1. Li5HF4 (space group R-3m): DFT-LDA computed min. direct gap 5.511 eV
2. Eu2O2Te (space group P-3m1): LDA (VWN) magnetic moment 2.5 μB/atom